Relaxed structures from a DFT study of these cases:
- an N vacancy with added F near the interface of h-BN on monolayer MoS2
- an N vacancy near the interface of h-BN on monolayer MoS2

They can include metastable forms and reference structures, such as a clean host or a free molecule. Learned potentials proposed many of the starting structures, and made any amorphous part.

A periodic cell (B126FMo26N126S52, net moment 1 μB), relaxed in r2SCAN+rVV10:
331
Lattice="11.4384 0 0 0 19.8119 0 0 0 16.3476" pbc="T T T"
S 4.961 0.368 1.533
S 1.885 1.129 1.535
S 10.239 1.89 1.535
S 7.157 2.653 1.546
S 1.006 4.173 1.548
S 9.357 4.934 1.544
S 0.124 7.214 1.542
S 8.477 7.974 1.541
S 5.4 8.733 1.545
S 2.322 9.496 1.536
S 10.679 10.26 1.528
S 7.6 11.021 1.528
S 4.521 11.784 1.526
S 1.44 12.549 1.521
S 9.801 13.312 1.518
S 6.723 14.075 1.518
S 3.642 14.839 1.517
S 0.561 15.6 1.516
S 8.921 16.363 1.516
S 5.842 17.128 1.519
S 2.763 17.889 1.521
S 11.121 18.65 1.521
S 8.039 19.415 1.526
S 4.083 3.413 1.561
S 6.278 5.694 1.563
S 3.203 6.452 1.56
Mo 0.122 0.612 3.085
Mo 8.48 1.375 3.091
Mo 5.401 2.137 3.102
Mo 2.322 2.899 3.104
Mo 10.681 3.663 3.098
Mo 7.601 4.425 3.107
Mo 4.521 5.186 3.115
Mo 1.442 5.949 3.105
Mo 9.801 6.711 3.097
Mo 6.721 7.472 3.106
Mo 3.64 8.234 3.103
Mo 0.561 8.997 3.09
Mo 8.921 9.758 3.087
Mo 5.841 10.52 3.089
Mo 2.76 11.283 3.083
Mo 11.119 12.045 3.077
Mo 8.042 12.806 3.077
Mo 4.962 13.569 3.075
Mo 1.88 14.331 3.073
Mo 10.241 15.091 3.072
Mo 7.162 15.854 3.072
Mo 4.082 16.615 3.073
Mo 1.001 17.376 3.074
Mo 9.36 18.138 3.076
Mo 6.281 18.901 3.08
Mo 3.202 19.662 3.084
S 4.96 0.349 4.643
S 1.882 1.11 4.646
S 10.241 1.878 4.646
S 2.315 9.512 4.647
S 10.679 10.273 4.64
S 7.604 11.033 4.64
S 4.519 11.796 4.638
S 1.438 12.558 4.633
S 9.801 13.318 4.631
S 6.723 14.079 4.63
S 3.64 14.84 4.629
S 0.56 15.598 4.629
S 8.921 16.359 4.629
S 5.841 17.12 4.63
S 2.761 17.878 4.632
S 11.12 18.639 4.633
S 8.04 19.402 4.637
S 7.162 2.641 4.654
S 4.082 3.402 4.662
S 1.001 4.169 4.657
S 9.364 4.936 4.654
S 6.284 5.696 4.665
S 3.198 6.46 4.664
S 0.12 7.226 4.652
S 8.486 7.986 4.651
S 5.401 8.748 4.655
N 6.234 0.425 7.926
N 3.781 0.897 7.921
B 6.507 1.84 7.917
B 4.053 2.313 7.898
N 5.417 2.783 7.877
N 2.964 3.256 7.912
B 8.142 3.728 7.939
B 5.688 4.201 7.87
B 3.237 4.673 7.896
N 7.053 4.671 7.883
B 0.787 5.143 7.945
N 4.599 5.144 7.853
N 2.147 5.615 7.903
B 9.774 5.615 7.939
B 7.323 6.088 7.891
N 11.135 6.086 7.938
B 4.871 6.56 7.893
N 8.685 6.559 7.911
B 2.421 7.031 7.914
N 6.234 7.032 7.895
N 3.782 7.504 7.914
B 11.408 7.503 7.927
N 1.331 7.975 7.93
B 8.957 7.975 7.928
N 10.319 8.446 7.929
B 10.591 9.861 7.947
N 11.136 12.69 7.95
B 11.408 14.105 7.943
N 10.318 15.049 7.929
B 10.591 16.465 7.947
B 5.689 17.406 7.944
B 3.237 17.879 7.947
N 7.051 17.879 7.948
N 4.599 18.351 7.93
B 4.871 19.766 7.918
B 2.419 0.427 7.966
B 11.408 0.899 8.033
N 1.331 1.37 8.008
B 8.958 1.37 8.009
N 10.319 1.842 8.047
N 7.869 2.312 7.964
B 1.603 2.785 7.975
B 10.591 3.257 8.011
N 0.514 3.728 7.992
N 9.502 4.199 7.974
B 6.505 8.447 7.952
B 4.055 8.917 7.976
N 7.867 8.918 7.957
B 1.605 9.389 7.964
N 5.417 9.389 8.002
N 2.966 9.861 8.003
N 0.515 10.333 7.962
B 8.139 10.333 7.984
B 5.688 10.804 8.039
N 9.501 10.805 7.963
B 3.238 11.275 8.032
N 7.05 11.276 8.03
B 0.787 11.747 7.974
N 2.149 12.218 8.011
B 9.773 12.219 7.96
B 7.321 12.69 8.014
B 4.871 13.161 8.043
N 8.683 13.162 7.972
B 2.421 13.633 7.998
N 6.232 13.634 8.028
N 3.782 14.105 8.019
N 1.332 14.577 7.957
B 8.956 14.577 7.951
B 6.505 15.048 7.985
B 4.054 15.519 7.981
N 7.866 15.521 7.957
B 1.603 15.992 7.953
N 5.415 15.992 7.971
N 2.965 16.464 7.957
N 0.514 16.937 7.953
B 8.14 16.936 7.954
N 9.502 17.409 7.963
B 0.786 18.352 7.982
N 2.147 18.824 7.968
B 9.775 18.823 7.999
B 7.324 19.294 7.957
N 11.136 19.296 8.021
N 8.685 19.767 8.003
N 4.599 11.747 8.063
N 5.71 4.181 10.86
B 5.417 2.763 11.002
N 3.211 4.673 11.027
B 7.07 4.674 11.004
N 4.865 6.584 11.026
N 6.506 1.834 11.096
N 4.054 2.319 11.093
B 7.869 2.311 11.13
B 2.954 3.279 11.09
N 8.144 3.727 11.099
B 2.146 5.613 11.119
N 7.314 6.086 11.094
B 6.208 7.04 11.088
B 3.783 7.505 11.119
N 2.419 0.432 11.226
B 6.232 0.421 11.184
B 3.778 0.905 11.183
N 11.404 0.901 11.242
B 1.328 1.376 11.215
N 8.952 1.372 11.21
B 10.318 1.846 11.226
N 1.597 2.787 11.168
N 10.587 3.258 11.219
B 0.511 3.734 11.191
B 9.504 4.202 11.182
N 0.775 5.147 11.175
N 9.764 5.617 11.206
B 11.131 6.09 11.213
B 8.675 6.563 11.184
N 2.414 7.034 11.168
N 11.401 7.505 11.236
B 1.33 7.974 11.221
N 8.949 7.975 11.226
B 10.312 8.447 11.246
N 6.501 8.453 11.165
N 4.048 8.928 11.178
B 7.86 8.921 11.215
N 1.597 9.392 11.239
B 5.408 9.395 11.195
B 2.96 9.865 11.225
N 8.134 10.336 11.246
N 5.683 10.81 11.238
N 3.231 11.282 11.247
B 7.044 11.28 11.247
B 4.593 11.752 11.247
N 5.684 17.412 11.249
B 7.047 17.879 11.247
B 4.595 18.354 11.24
B 2.145 18.829 11.247
N 7.32 19.294 11.23
N 4.868 19.771 11.208
B 8.681 19.766 11.232
B 4.601 5.142 11.304
N 10.584 9.863 11.256
B 0.509 10.334 11.253
B 9.496 10.806 11.255
N 0.78 11.751 11.255
B 2.142 12.223 11.254
N 9.769 12.222 11.257
N 7.318 12.695 11.255
B 11.13 12.693 11.256
N 4.866 13.168 11.254
B 8.68 13.165 11.256
N 2.415 13.639 11.254
B 6.228 13.638 11.254
B 3.777 14.11 11.254
N 11.403 14.11 11.254
B 1.326 14.581 11.254
N 8.953 14.581 11.255
N 6.501 15.054 11.254
B 10.314 15.052 11.255
N 4.05 15.526 11.253
B 7.863 15.523 11.255
N 1.599 15.997 11.254
B 5.412 15.996 11.253
B 2.961 16.468 11.254
N 10.587 16.468 11.255
B 0.51 16.94 11.255
N 8.136 16.938 11.254
B 9.498 17.41 11.255
N 3.234 17.885 11.25
N 0.783 18.356 11.254
N 9.77 18.826 11.251
B 11.133 19.298 11.251
F 4.849 4.926 12.739
B 11.393 0.916 14.447
N 10.301 1.858 14.429
N 4.583 11.755 14.434
B 2.405 0.444 14.527
N 1.317 1.389 14.484
B 8.939 1.387 14.471
N 7.849 2.329 14.547
B 10.574 3.273 14.471
N 0.499 3.743 14.517
N 9.481 4.213 14.51
B 9.757 5.626 14.547
N 11.121 6.097 14.546
N 10.302 8.454 14.549
N 7.848 8.925 14.544
B 1.59 9.397 14.535
N 5.4 9.395 14.528
N 2.951 9.866 14.5
B 10.574 9.87 14.537
N 0.499 10.341 14.525
B 8.121 10.34 14.51
B 5.671 10.81 14.466
N 9.484 10.813 14.526
B 3.223 11.281 14.462
N 7.033 11.284 14.469
B 0.771 11.756 14.516
N 2.133 12.227 14.48
B 9.756 12.228 14.534
B 7.305 12.7 14.485
N 11.119 12.7 14.545
B 4.855 13.17 14.454
N 8.666 13.173 14.527
B 2.405 13.642 14.496
N 6.216 13.644 14.471
N 3.766 14.115 14.476
N 1.316 14.588 14.539
B 8.939 14.589 14.547
B 6.488 15.059 14.51
B 4.038 15.531 14.512
N 7.85 15.534 14.538
B 1.587 16.004 14.541
N 5.399 16.004 14.52
N 2.949 16.477 14.534
B 10.575 16.478 14.547
N 0.498 16.951 14.539
B 8.123 16.95 14.533
B 5.672 17.421 14.537
N 9.486 17.424 14.525
B 3.221 17.893 14.537
N 7.034 17.895 14.529
B 0.77 18.367 14.504
N 4.583 18.366 14.547
N 2.132 18.839 14.514
B 9.758 18.84 14.481
B 7.306 19.312 14.518
N 11.12 19.312 14.46
N 8.668 19.783 14.47
N 6.216 0.444 14.558
N 3.766 0.916 14.587
B 6.486 1.861 14.623
B 1.592 2.804 14.564
B 8.118 3.744 14.601
B 0.775 5.156 14.587
N 8.665 6.567 14.594
B 11.393 7.511 14.562
N 1.317 7.982 14.584
B 8.938 7.983 14.564
B 6.486 8.45 14.598
B 4.04 8.921 14.572
B 11.392 14.116 14.554
N 10.302 15.062 14.569
B 4.855 19.783 14.569
B 4.039 2.33 14.699
N 2.948 3.273 14.72
N 2.134 5.625 14.72
B 7.304 6.096 14.706
B 2.406 7.04 14.679
N 6.214 7.04 14.742
N 3.768 7.511 14.715
N 5.4 2.799 14.77
N 7.033 4.681 14.762
B 5.668 4.216 14.877
B 3.224 4.687 14.852
B 4.853 6.566 14.858
N 4.577 5.16 15.088

A periodic cell (B126FMo26N126S52, net moment 1 μB), relaxed in r2SCAN+rVV10:
331
Lattice="11.4384 0 0 0 19.8119 0 0 0 16.3476" pbc="T T T"
S 4.445 0.299 1.525
S 1.363 1.062 1.525
S 9.72 1.826 1.529
S 6.645 2.59 1.534
S 3.567 3.349 1.531
S 0.483 4.113 1.531
S 8.837 4.878 1.54
S 5.77 5.635 1.54
S 2.686 6.398 1.532
S 11.039 7.158 1.534
S 7.96 7.912 1.539
S 4.884 8.678 1.534
S 1.803 9.443 1.528
S 10.162 10.202 1.528
S 7.081 10.964 1.528
S 4 11.729 1.524
S 0.923 12.492 1.522
S 9.284 13.253 1.522
S 6.202 14.017 1.522
S 3.122 14.779 1.52
S 0.045 15.541 1.52
S 8.404 16.304 1.521
S 5.323 17.064 1.521
S 2.243 17.825 1.521
S 10.602 18.588 1.522
S 7.523 19.351 1.525
Mo 11.042 0.553 3.081
Mo 7.962 1.315 3.084
Mo 4.885 2.075 3.084
Mo 1.804 2.84 3.084
Mo 10.161 3.603 3.086
Mo 7.084 4.365 3.092
Mo 4.005 5.126 3.088
Mo 0.924 5.89 3.087
Mo 9.28 6.65 3.091
Mo 6.203 7.41 3.091
Mo 3.124 8.176 3.085
Mo 0.044 8.936 3.084
Mo 8.402 9.697 3.085
Mo 5.32 10.46 3.083
Mo 2.242 11.224 3.079
Mo 10.602 11.985 3.08
Mo 7.522 12.746 3.079
Mo 4.441 13.51 3.077
Mo 1.363 14.271 3.077
Mo 9.724 15.033 3.077
Mo 6.643 15.795 3.077
Mo 3.563 16.555 3.076
Mo 0.484 17.317 3.077
Mo 8.843 18.079 3.078
Mo 5.763 18.84 3.079
Mo 2.683 19.601 3.079
S 4.444 0.293 4.636
S 1.364 1.057 4.636
S 9.721 1.822 4.638
S 6.643 2.581 4.641
S 3.566 3.345 4.639
S 0.484 4.111 4.64
S 8.843 4.872 4.644
S 5.764 5.634 4.644
S 2.685 6.399 4.64
S 11.045 7.161 4.641
S 7.962 7.921 4.643
S 4.88 8.685 4.64
S 1.803 9.448 4.637
S 10.163 10.207 4.637
S 7.081 10.969 4.637
S 3.999 11.734 4.635
S 0.923 12.495 4.634
S 9.284 13.256 4.634
S 6.201 14.019 4.633
S 3.121 14.78 4.633
S 0.045 15.54 4.633
S 8.404 16.303 4.633
S 5.322 17.062 4.633
S 2.243 17.822 4.633
S 10.602 18.585 4.634
S 7.522 19.346 4.635
N 7.202 4.696 7.807
B 7.475 6.114 7.809
N 8.839 6.586 7.811
N 6.385 7.059 7.809
N 6.385 0.453 7.935
B 9.11 1.397 7.946
B 6.657 1.868 7.913
N 8.02 2.339 7.897
N 5.567 2.812 7.918
B 8.293 3.754 7.863
B 5.84 4.226 7.867
N 9.655 4.225 7.897
N 4.75 5.17 7.888
B 9.927 5.641 7.873
N 11.289 6.112 7.919
B 5.023 6.585 7.858
B 2.573 7.056 7.925
B 0.122 7.528 7.908
N 3.934 7.529 7.891
N 1.484 8 7.919
B 9.11 8.001 7.865
B 6.658 8.474 7.876
N 10.471 8.473 7.896
B 4.208 8.944 7.915
N 8.02 8.946 7.899
B 1.756 9.416 7.927
N 5.57 9.417 7.928
N 3.118 9.888 7.935
B 10.742 9.888 7.941
N 0.666 10.36 7.941
N 1.483 14.604 7.941
B 1.756 16.02 7.941
N 3.118 16.491 7.945
N 0.666 16.964 7.944
B 7.475 19.321 7.941
N 8.837 19.793 7.948
B 2.573 0.455 8.02
B 0.122 0.926 8.019
N 3.934 0.926 8.004
N 10.471 1.869 7.995
B 4.206 2.341 7.985
B 1.756 2.813 8.043
N 3.117 3.284 8.02
B 10.744 3.284 7.978
N 0.666 3.755 8.025
B 3.389 4.698 7.964
B 0.939 5.17 7.976
N 2.3 5.642 7.968
B 8.292 10.359 7.977
B 5.842 10.83 7.994
N 9.653 10.831 7.989
B 3.391 11.303 7.967
N 7.203 11.302 8.03
B 0.938 11.774 7.959
N 4.753 11.773 8.008
N 2.301 12.246 7.96
B 9.925 12.246 8.01
N 11.287 12.717 7.98
B 5.025 13.188 8.02
N 8.836 13.189 8.046
B 2.573 13.661 7.961
B 0.121 14.132 7.966
N 3.935 14.131 7.984
B 9.108 14.603 8.016
B 6.658 15.074 8.022
N 10.469 15.076 7.977
B 4.207 15.547 7.972
N 8.019 15.546 8.013
N 5.569 16.018 7.988
B 10.742 16.491 7.959
B 8.291 16.962 7.975
B 5.84 17.434 7.965
N 9.653 17.434 7.961
B 3.39 17.907 7.963
N 7.202 17.905 7.956
B 0.939 18.379 7.975
N 4.751 18.378 7.96
N 2.301 18.851 7.987
B 9.927 18.85 7.965
N 11.289 19.323 7.991
B 5.023 19.794 7.965
N 1.484 1.398 8.052
B 7.475 12.716 8.052
N 6.386 13.66 8.053
N 7.475 6.114 10.743
B 7.203 4.705 10.962
B 8.831 6.583 10.963
B 6.39 7.052 10.963
N 8.289 3.759 11.072
N 5.843 4.23 11.074
B 9.65 4.23 11.116
B 4.754 5.172 11.117
N 9.922 5.643 11.074
N 5.027 6.585 11.074
N 9.107 7.996 11.074
N 6.658 8.466 11.075
B 8.019 8.938 11.116
B 6.386 0.457 11.241
N 9.107 1.401 11.232
N 6.658 1.872 11.202
B 10.469 1.872 11.235
N 4.209 2.344 11.235
B 8.018 2.348 11.175
B 5.571 2.819 11.177
B 3.118 3.286 11.237
N 10.74 3.287 11.211
B 0.664 3.757 11.234
N 3.392 4.701 11.211
N 0.936 5.172 11.231
B 2.3 5.642 11.229
B 11.282 6.113 11.178
N 2.575 7.056 11.229
N 0.12 7.527 11.206
B 3.939 7.525 11.177
B 1.483 7.997 11.237
B 10.466 8.466 11.178
N 4.208 8.94 11.205
B 5.572 9.408 11.177
B 3.118 9.883 11.244
N 10.741 9.882 11.234
N 8.291 10.353 11.209
N 5.842 10.825 11.233
B 9.653 10.826 11.234
B 7.203 11.298 11.234
N 2.573 0.456 11.261
N 0.12 0.928 11.258
B 3.936 0.929 11.253
B 1.483 1.399 11.259
N 1.755 2.814 11.256
N 1.756 9.412 11.252
B 0.665 10.354 11.254
N 3.39 11.299 11.256
N 0.938 11.771 11.261
B 4.752 11.769 11.253
B 2.3 12.242 11.26
N 9.925 12.242 11.255
N 7.475 12.714 11.254
B 11.287 12.715 11.258
N 5.024 13.186 11.258
B 8.836 13.187 11.255
N 2.572 13.659 11.259
B 6.385 13.659 11.257
N 0.121 14.131 11.257
B 3.935 14.13 11.258
B 1.483 14.603 11.257
N 9.109 14.603 11.256
N 6.658 15.075 11.256
B 10.47 15.076 11.256
N 4.207 15.547 11.256
B 8.019 15.548 11.256
N 1.755 16.019 11.256
B 5.569 16.019 11.256
B 3.118 16.491 11.256
N 10.743 16.492 11.256
B 0.666 16.964 11.257
N 8.292 16.964 11.257
N 5.841 17.435 11.256
B 9.653 17.436 11.257
N 3.39 17.907 11.257
B 7.202 17.908 11.256
N 0.938 18.38 11.259
B 4.752 18.38 11.257
B 2.301 18.852 11.259
N 9.925 18.852 11.259
N 7.474 19.324 11.252
B 11.287 19.324 11.259
N 5.024 19.796 11.254
B 8.836 19.798 11.251
F 7.476 6.103 13.092
N 1.483 1.401 14.442
B 7.474 12.712 14.447
N 6.385 13.658 14.447
B 2.571 0.455 14.476
B 0.121 0.929 14.478
N 3.933 0.925 14.495
N 10.469 1.872 14.509
B 4.208 2.34 14.53
B 1.758 2.817 14.452
N 3.121 3.287 14.48
B 10.737 3.291 14.536
N 0.666 3.76 14.477
B 3.401 4.703 14.546
B 0.944 5.176 14.534
N 2.308 5.644 14.528
B 8.29 10.348 14.538
B 5.84 10.83 14.521
N 9.652 10.827 14.514
B 3.39 11.305 14.528
N 7.203 11.297 14.474
B 0.938 11.775 14.534
N 4.752 11.775 14.488
N 2.3 12.248 14.534
B 9.924 12.242 14.488
N 11.285 12.717 14.517
B 5.024 13.188 14.477
N 8.835 13.186 14.452
B 2.572 13.662 14.538
B 0.119 14.131 14.535
N 3.934 14.132 14.516
B 9.107 14.601 14.485
B 6.657 15.072 14.48
N 10.468 15.074 14.526
B 4.206 15.547 14.531
N 8.018 15.544 14.489
N 5.568 16.016 14.515
B 10.741 16.49 14.544
B 8.291 16.959 14.526
B 5.839 17.432 14.536
N 9.652 17.433 14.54
B 3.388 17.907 14.538
N 7.201 17.903 14.544
B 0.937 18.38 14.526
N 4.75 18.376 14.539
B 9.926 18.849 14.533
N 2.299 18.852 14.513
N 11.287 19.324 14.508
B 5.022 19.792 14.536
N 6.384 0.449 14.571
B 9.108 1.395 14.571
B 6.656 1.864 14.628
N 5.564 2.804 14.637
B 7.477 6.112 14.561
N 11.299 6.114 14.628
B 2.577 7.061 14.586
B 0.126 7.53 14.622
N 1.486 8.004 14.578
B 4.207 8.947 14.62
B 1.757 9.419 14.567
N 5.566 9.423 14.625
N 3.117 9.892 14.562
B 10.745 9.887 14.57
N 0.667 10.362 14.55
N 1.481 14.604 14.561
B 1.754 16.02 14.563
N 3.116 16.491 14.559
N 0.665 16.964 14.56
B 7.474 19.319 14.56
N 8.837 19.791 14.55
N 8.02 2.33 14.66
B 5.851 4.217 14.749
N 9.652 4.23 14.663
N 4.759 5.173 14.671
B 9.933 5.654 14.738
N 3.931 7.535 14.658
B 9.12 7.994 14.747
B 6.649 8.47 14.738
N 10.479 8.477 14.652
N 8.02 8.939 14.661
B 8.282 3.75 14.754
B 5.029 6.599 14.753
N 7.197 4.665 14.907
N 8.871 6.595 14.897
N 6.365 7.08 14.899

A periodic cell (B126FMo26N126S52, charge +1), relaxed in r2SCAN+rVV10:
331
Lattice="11.4384 0 0 0 19.8119 0 0 0 16.3476" pbc="T T T"
S 4.654 0.043 1.526
S 1.573 0.803 1.527
S 9.929 1.568 1.532
S 6.85 2.333 1.541
S 3.776 3.092 1.543
S 0.693 3.853 1.542
S 11.249 6.898 1.55
S 2.015 9.179 1.545
S 10.368 9.94 1.541
S 7.289 10.7 1.547
S 4.212 11.462 1.538
S 1.131 12.229 1.528
S 9.491 12.989 1.527
S 6.412 13.752 1.527
S 3.331 14.517 1.522
S 0.252 15.28 1.519
S 8.614 16.043 1.52
S 5.533 16.806 1.52
S 2.452 17.567 1.519
S 10.812 18.329 1.52
S 7.732 19.094 1.524
S 9.047 4.616 1.554
S 5.973 5.378 1.57
S 2.896 6.136 1.556
S 8.164 7.657 1.568
S 5.094 8.415 1.569
Mo 11.251 0.29 3.08
Mo 8.171 1.053 3.086
Mo 5.091 1.814 3.09
Mo 2.013 2.575 3.091
Mo 10.37 3.34 3.097
Mo 7.29 4.101 3.109
Mo 4.212 4.864 3.109
Mo 1.133 5.627 3.103
Mo 9.491 6.391 3.11
Mo 6.41 7.151 3.121
Mo 3.332 7.914 3.109
Mo 0.252 8.678 3.098
Mo 8.611 9.438 3.104
Mo 5.53 10.2 3.105
Mo 2.45 10.964 3.09
Mo 10.811 11.726 3.085
Mo 7.731 12.487 3.087
Mo 4.65 13.25 3.082
Mo 1.571 14.013 3.076
Mo 9.932 14.773 3.075
Mo 6.853 15.536 3.076
Mo 3.771 16.297 3.074
Mo 0.692 17.058 3.074
Mo 9.053 17.819 3.075
Mo 5.973 18.581 3.077
Mo 2.892 19.341 3.078
S 4.651 0.03 4.635
S 1.572 0.79 4.637
S 9.93 1.553 4.641
S 6.85 2.312 4.648
S 3.772 3.075 4.65
S 0.694 3.842 4.649
S 10.375 9.955 4.647
S 4.205 11.48 4.645
S 1.129 12.241 4.636
S 9.495 13 4.636
S 6.411 13.763 4.635
S 3.328 14.525 4.632
S 0.252 15.284 4.63
S 8.614 16.044 4.63
S 5.532 16.805 4.63
S 2.451 17.563 4.63
S 10.812 18.323 4.631
S 7.732 19.083 4.634
S 9.053 4.607 4.658
S 5.97 5.367 4.667
S 2.892 6.134 4.66
S 11.255 6.904 4.655
S 8.175 7.664 4.665
S 5.088 8.427 4.665
S 2.009 9.193 4.65
S 7.293 10.715 4.651
N 6.3 7.16 7.843
N 6.299 0.555 7.942
B 6.572 1.97 7.938
N 5.482 2.913 7.922
B 5.755 4.329 7.903
N 7.117 4.8 7.904
N 4.664 5.271 7.888
B 7.388 6.218 7.893
B 4.939 6.689 7.874
N 8.752 6.688 7.907
B 2.487 7.16 7.921
B 0.036 7.632 7.94
N 3.848 7.632 7.871
N 1.397 8.103 7.921
B 9.023 8.104 7.896
B 6.572 8.576 7.876
N 10.386 8.575 7.909
B 4.122 9.048 7.888
N 7.935 9.048 7.879
B 1.671 9.519 7.912
N 5.483 9.521 7.889
N 3.032 9.991 7.913
B 10.657 9.991 7.912
N 0.581 10.463 7.916
B 8.206 10.463 7.926
N 9.568 10.935 7.928
B 0.854 11.878 7.937
N 11.202 12.821 7.943
B 0.036 14.235 7.948
B 10.657 16.593 7.941
N 0.581 17.066 7.929
N 9.567 17.537 7.949
B 0.853 18.481 7.95
B 4.937 0.083 7.95
N 8.751 0.084 7.965
B 2.486 0.556 7.979
B 0.036 1.028 8.011
N 3.848 1.028 7.96
N 1.397 1.5 8.019
B 9.024 1.499 7.987
N 10.385 1.972 8.031
B 4.12 2.443 7.956
N 7.935 2.442 7.962
B 1.67 2.915 8.027
N 3.03 3.387 7.989
B 10.657 3.387 8.038
B 8.206 3.858 7.96
N 9.568 4.33 8.006
B 3.304 4.801 7.951
B 0.853 5.274 8.012
N 2.214 5.745 7.97
B 9.84 5.746 7.973
N 11.202 6.216 7.991
B 5.755 10.934 7.955
B 3.306 11.406 7.957
N 7.117 11.406 7.973
N 4.667 11.877 7.995
N 2.216 12.349 7.963
B 9.839 12.35 7.955
B 7.388 12.82 8.013
B 4.939 13.291 8.031
N 8.75 13.292 7.997
B 2.488 13.763 7.983
N 3.849 14.234 8.024
N 1.398 14.707 7.955
B 9.022 14.707 7.988
B 6.571 15.177 8.035
N 10.384 15.179 7.95
B 4.121 15.649 8.011
N 7.933 15.65 8.009
B 1.67 16.121 7.951
N 5.482 16.121 8.025
N 3.032 16.593 7.972
B 8.205 17.064 7.976
B 5.754 17.535 7.987
B 3.304 18.008 7.962
N 7.116 18.008 7.972
N 4.665 18.48 7.963
N 2.214 18.953 7.957
B 9.84 18.952 7.959
B 7.389 19.423 7.956
N 11.202 19.426 7.968
N 0.58 3.859 8.053
N 6.3 13.763 8.052
N 7.441 6.139 10.993
N 4.947 6.617 10.957
N 6.613 8.542 10.95
B 5.528 9.462 11.05
N 5.789 4.27 11.129
N 3.333 4.736 11.148
B 7.157 4.746 11.086
B 4.695 5.217 11.07
B 8.778 6.617 11.081
N 2.513 7.099 11.136
B 3.881 7.559 11.053
N 9.054 8.043 11.119
N 4.158 8.984 11.102
B 7.961 8.994 11.058
N 8.245 10.409 11.135
N 5.79 10.882 11.131
B 3.884 0.968 11.25
N 9.058 1.436 11.248
N 6.606 1.912 11.231
B 10.419 1.908 11.25
N 4.156 2.383 11.227
B 7.969 2.38 11.217
N 1.703 2.852 11.245
B 5.519 2.862 11.202
B 3.064 3.324 11.211
N 10.692 3.323 11.237
B 0.615 3.794 11.237
N 8.243 3.791 11.159
B 9.603 4.266 11.185
N 0.886 5.211 11.22
B 2.247 5.683 11.17
N 9.879 5.681 11.157
B 11.234 6.154 11.202
N 0.066 7.571 11.214
B 1.429 8.04 11.196
B 10.412 8.512 11.193
N 1.706 9.456 11.216
B 3.072 9.925 11.187
N 10.691 9.929 11.22
B 0.616 10.4 11.236
B 9.603 10.876 11.202
N 3.341 11.343 11.22
B 7.153 11.35 11.162
N 0.889 11.816 11.249
B 4.702 11.82 11.2
B 2.252 12.287 11.245
N 9.878 12.291 11.237
N 7.426 12.764 11.224
N 4.973 13.235 11.239
B 8.788 13.235 11.239
B 6.335 13.706 11.24
N 4.973 0.025 11.256
B 8.786 0.023 11.256
N 2.522 0.495 11.256
B 6.334 0.498 11.251
N 0.07 0.965 11.258
B 1.432 1.437 11.256
B 6.33 7.104 11.331
B 11.239 12.761 11.251
N 2.523 13.703 11.253
N 0.073 14.176 11.257
B 3.884 14.177 11.252
B 1.434 14.647 11.257
N 9.06 14.649 11.252
N 6.608 15.121 11.253
B 10.421 15.12 11.255
N 4.156 15.592 11.258
B 7.97 15.592 11.254
N 1.706 16.062 11.257
B 5.518 16.064 11.257
B 3.067 16.535 11.258
N 10.693 16.534 11.256
B 0.617 17.005 11.257
N 8.242 17.007 11.257
N 5.79 17.479 11.258
B 9.604 17.477 11.257
N 3.339 17.95 11.257
B 7.152 17.95 11.258
N 0.888 18.42 11.258
B 4.701 18.422 11.258
B 2.25 18.892 11.258
N 9.875 18.892 11.258
N 7.424 19.365 11.256
B 11.237 19.362 11.259
F 6.298 7.146 12.779
N 0.597 3.844 14.434
N 6.317 13.739 14.437
B 4.954 0.067 14.544
N 8.767 0.069 14.53
B 2.504 0.541 14.512
B 0.053 1.014 14.481
N 3.865 1.013 14.528
N 1.415 1.486 14.469
B 9.039 1.487 14.508
N 10.401 1.957 14.463
B 4.138 2.43 14.547
N 7.95 2.431 14.546
B 1.689 2.903 14.46
N 3.051 3.375 14.511
B 10.672 3.374 14.462
N 9.582 4.315 14.53
B 0.87 5.259 14.483
N 11.215 6.199 14.506
B 0.053 7.612 14.549
N 0.598 10.439 14.549
B 3.325 11.381 14.532
N 7.134 11.38 14.544
N 4.686 11.849 14.497
B 0.871 11.855 14.533
N 2.234 12.325 14.512
B 9.855 12.325 14.521
B 7.405 12.795 14.478
N 11.218 12.798 14.532
B 4.957 13.265 14.457
N 8.766 13.269 14.485
B 2.505 13.741 14.504
B 0.052 14.213 14.539
N 3.867 14.211 14.467
N 1.415 14.685 14.538
B 9.038 14.685 14.502
B 6.588 15.155 14.46
N 10.4 15.158 14.541
B 4.138 15.627 14.488
N 7.949 15.629 14.488
B 1.687 16.101 14.549
N 5.499 16.1 14.476
N 3.049 16.572 14.53
B 8.222 17.045 14.523
B 5.771 17.516 14.515
B 3.321 17.989 14.539
N 7.133 17.99 14.528
B 0.869 18.464 14.549
N 4.682 18.462 14.538
N 2.232 18.936 14.541
B 9.857 18.936 14.537
B 7.405 19.407 14.54
N 11.219 19.41 14.526
N 6.316 0.54 14.552
B 6.588 1.957 14.57
N 5.499 2.901 14.605
B 8.219 3.848 14.604
B 3.327 4.79 14.6
N 2.233 5.729 14.552
B 9.85 5.731 14.581
B 2.512 7.142 14.621
N 1.418 8.082 14.561
N 10.4 8.553 14.595
B 1.69 9.497 14.57
N 3.053 9.967 14.594
B 10.673 9.968 14.567
B 8.22 10.434 14.612
B 5.774 10.903 14.588
N 9.582 10.909 14.553
B 10.673 16.574 14.558
N 0.597 17.047 14.572
N 9.584 17.519 14.551
B 5.772 4.316 14.715
N 8.764 6.668 14.739
B 9.038 8.082 14.702
B 4.142 9.025 14.709
N 5.504 9.495 14.748
N 7.134 4.787 14.759
N 4.683 5.259 14.762
N 3.869 7.611 14.769
N 7.949 9.024 14.757
B 7.4 6.204 14.886
B 4.964 6.672 14.898
B 6.589 8.546 14.888
N 6.319 7.14 15.149
